Simulation summary

At the HISS level, a Mn-for-Zr substitution (MnZr) in baddeleyite (ZrO2) (total magnetic moment 3 μB for q = 0 and 4 μB for q = -1) (remark: such barriers missed their lab check, and real ones can be far lower) shows a Marcus barrier for electron capture in charge state 0 of 1.25 eV.
At the HSE level, a Pt-for-Zn substitution (PtZn) in ZnO (total magnetic moment 2 μB for q = +2 and 1 μB for q = +1) (remark: the spin is unsure; the carrier changes its orbital on the way; such barriers missed their lab check, and real ones can be far lower) shows a Marcus barrier for electron capture in charge state +2 of 0.21 eV, a classical hole-capture energy barrier from the crossing of the configuration-coordinate curves, initial charge +1 of 0.00 eV and a Marcus barrier for valence-band hole capture by the +1 charge state of 0.01 eV.
At the HSE level, a Cr-for-B substitution (CrB) in cubic BAs (F-43m) (total magnetic moment 2 μB for q = +1 and 3 μB for q = 0) (remark: may be a broken-symmetry spin state; such barriers missed their lab check, and real ones can be far lower) shows a Marcus barrier for electron capture in charge state +1 of 2.25 eV and a Marcus barrier for valence-band hole capture by the 0 charge state of 0.01 eV.
At the HSE level, a missing Ge atom (VGe) in tetragonal GeO2 (total magnetic moment 2 μB for q = -2 and 1 μB for q = -3) (remark: other motions may carry the capture; the carrier moves to other atoms on the way, and a lower barrier may exist; the carrier changes its orbital on the way; such barriers missed their lab check, and real ones can be far lower) shows a Marcus barrier for valence-band hole capture by the -3 charge state of 0.06 eV.
At the DD-r2SCAN level, a N–Zn defect pair (NSi–ZnSi) in Si (total magnetic moment 1 μB for q = 0 and 0 μB for q = -1) (remark: from an extrapolated curve; such barriers missed their lab check, and real ones can be far lower) shows a Marcus barrier for electron capture in charge state 0 of 1.11 eV, a classical hole-capture energy barrier from the crossing of the configuration-coordinate curves, initial charge -1 of 0.07 eV and a Marcus barrier for valence-band hole capture by the -1 charge state of 0.02 eV.
At the r²SCAN level, a Cr-for-Ti substitution (CrTi) in rutile TiO2 (total magnetic moment 0 μB for q = +2 and 1 μB for q = +1) (remark: a lower electronic state was found; depends on the cell's size; such barriers missed their lab check, and real ones can be far lower) shows a Marcus barrier for electron capture in charge state +2 of 0.26 eV.
According to r²SCAN, Ir on Ga's site in zinc-blende GaP (F-43m) (net spin 1 μB at charge +1 and 0 μB at charge 0) (remark: the spin is unsure; other motions may carry the capture; such barriers missed their lab check, and real ones can be far lower) has a Marcus barrier for electron capture in charge state +1 of 1.42 eV.
At the r²SCAN level, a S-for-O substitution (SO) in β-Ga2O3 (C2/m) (O site type: 3 × Ga at mean 1.91 Å, spin polarization 1 μB at q = +3 and 0 μB at q = +2) (remark: one charge is never the lowest (negative U); one charge would lose its carrier to a band; the host also self-traps holes; from an extrapolated curve; such barriers missed their lab check, and real ones can be far lower) shows a Marcus barrier for valence-band hole capture by the +2 charge state of 0.35 eV.
According to DD-r2SCAN, an Ir-for-Al substitution (IrAl) in AlN (μ_tot(q = -2) = 2 μB, μ_tot(q = -3) = 1 μB, q = -3 in a metastable atomic configuration) (remark: the carrier changes its orbital on the way; such barriers missed their lab check, and real ones can be far lower) has a Marcus barrier for electron capture in charge state -2 of 0.00 eV.
According to HSE, an As-for-O substitution (AsO) in bixbyite In2O3 (Ia-3) (μ_tot(q = +3) = 0 μB, μ_tot(q = +2) = 1 μB, q = +3 in a metastable atomic configuration) (remark: it has rearranged away from the named sites; a lower electronic state was found; one charge is never the lowest (negative U); one vibration describes it poorly; the host also self-traps holes; from an extrapolated curve; such barriers missed their lab check, and real ones can be far lower) has a Marcus barrier for valence-band hole capture by the +2 charge state of 0.00 eV.
At the DD-r2SCAN level, a P–H defect pair (P_N–H_i) in GaN (μ_tot(q = 0) = 1 μB, μ_tot(q = -1) = 0 μB, q = 0 in a metastable atomic configuration) (remark: one charge is never the lowest (negative U); other motions may carry the capture; the carrier moves to other atoms on the way, and a lower barrier may exist; such barriers missed their lab check, and real ones can be far lower) shows a Marcus barrier for valence-band hole capture by the -1 charge state of 0.38 eV.
According to r²SCAN, Y on Zr's site next to interstitial H in HfZrO4 (Pc) (net spin 1 μB at charge -1 and 0 μB at charge -2, in a metastable form at charge -1) (remark: one charge is never the lowest (negative U); the host also self-traps holes; such barriers missed their lab check, and real ones can be far lower) has a Marcus barrier for valence-band hole capture by the -2 charge state of 0.01 eV.
At the HISS level, a Ge-for-Zn substitution (GeZn) in ZnSe (total magnetic moment 0 μB for q = +2 and 1 μB for q = +1) (remark: such barriers missed their lab check, and real ones can be far lower) shows a Marcus barrier for electron capture in charge state +2 of 0.25 eV, a classical hole-capture energy barrier from the crossing of the configuration-coordinate curves, initial charge +1 of 0.31 eV and a Marcus barrier for valence-band hole capture by the +1 charge state of 0.23 eV.
According to DD-r2SCAN, a Sc-for-Si substitution (ScSi) in sinoite (Si2N2O) (total magnetic moment 1 μB for q = 0 and 0 μB for q = -1) (remark: such barriers missed their lab check, and real ones can be far lower) has a Marcus barrier for valence-band hole capture by the -1 charge state of 0.07 eV.
According to HISS, a Bi-for-In substitution (BiIn) in InP (total magnetic moment 0 μB for q = +2 and 1 μB for q = +1) (remark: such barriers missed their lab check, and real ones can be far lower) has a Marcus barrier for electron capture in charge state +2 of 1.13 eV, a classical hole-capture energy barrier from the crossing of the configuration-coordinate curves, initial charge +1 of 0.08 eV and a Marcus barrier for valence-band hole capture by the +1 charge state of 0.05 eV.
At the HSE level, a C-for-O substitution (CO) in rutile SnO2 (P4_2/mnm) (total magnetic moment 0 μB for q = +6 and 1 μB for q = +5) (remark: it has rearranged away from the named sites; the same atoms are lower as another defect; one charge is never the lowest (negative U); an unsure charge correction; from an extrapolated curve; such barriers missed their lab check, and real ones can be far lower) shows a Marcus barrier for electron capture in charge state +6 of 0.20 eV and a Marcus barrier for valence-band hole capture by the +5 charge state of 0.13 eV.
At the r²SCAN level, Ti on Hf's site next to a vacancy of O in monoclinic HfO2 (P21/c) (on the O site with 4 Hf neighbours at a mean 2.20 Å, net spin 1 μB at charge -1 and 2 μB at charge -2) (remark: from an extrapolated curve; such barriers missed their lab check, and real ones can be far lower) shows a Marcus barrier for electron capture in charge state -1 of 0.06 eV.
At the HSE level, a C–vacancy defect pair (CAs–VAs) in GaAs (total magnetic moment 0 μB for q = +2 and 1 μB for q = +1) (remark: one charge is never the lowest (negative U); other motions may carry the capture; such barriers missed their lab check, and real ones can be far lower) shows a Marcus barrier for electron capture in charge state +2 of 0.10 eV.
At the HSE level, a C–Cu defect pair (C_O–Cu_i) in alpha-quartz SiO2 (P3_221) (μ_tot(q = 0) = 1 μB, μ_tot(q = -1) = 0 μB, q = 0 in a metastable atomic configuration) (remark: the carrier moves to other atoms on the way, and a lower barrier may exist; one vibration describes it poorly; such barriers missed their lab check, and real ones can be far lower) shows a Marcus barrier for valence-band hole capture by the -1 charge state of 1.85 eV.
According to DD-r2SCAN, a Be–Cl defect pair (BeSi–ClC) in 4H-SiC (on the hexagonal site of C and the quasi-cubic site of Si, magnetic moment 0 μB at charge +1 and 1 μB at charge 0, metastable configuration at charge +1) (remark: the carrier changes its orbital on the way; such barriers missed their lab check, and real ones can be far lower) has a Marcus barrier for electron capture in charge state +1 of 0.01 eV and a Marcus barrier for valence-band hole capture by the 0 charge state of 1.45 eV.
According to HISS, a Sn–H defect pair (Sn_C–H_i) in cubic diamond (C) (total magnetic moment 0 μB for q = +1 and 1 μB for q = 0) (remark: the pair isn't bound at some charges; other motions may carry the capture; one vibration describes it poorly; such barriers missed their lab check, and real ones can be far lower) has a Marcus barrier for valence-band hole capture by the 0 charge state of 0.55 eV.
At the HISS level, a Ta-for-Al substitution (TaAl) in α-Al2O3 (total magnetic moment 0 μB for q = +2 and 1 μB for q = +1) (remark: the carrier changes its orbital on the way; such barriers missed their lab check, and real ones can be far lower) shows a Marcus barrier for electron capture in charge state +2 of 2.02 eV.
According to HSE, antisite N on the B sublattice (NB) in c-BN (total magnetic moment 1 μB for q = +1 and 0 μB for q = 0) (remark: such barriers missed their lab check, and real ones can be far lower) has a Marcus barrier for electron capture in charge state +1 of 1.07 eV and a Marcus barrier for valence-band hole capture by the 0 charge state of 0.87 eV.
At the DD-r2SCAN level, a N-for-O substitution (NO) in hafnon (HfSiO4) (μ_tot(q = +3) = 2 μB, μ_tot(q = +2) = 1 μB, q = +2 in a metastable atomic configuration) (remark: one charge is never the lowest (negative U); the same atoms are lower as another defect; the spin is unsure; such barriers missed their lab check, and real ones can be far lower) shows a Marcus barrier for electron capture in charge state +3 of 2.29 eV, a classical hole-capture energy barrier from the crossing of the configuration-coordinate curves, initial charge +2 of 0.08 eV and a Marcus barrier for valence-band hole capture by the +2 charge state of 0.03 eV.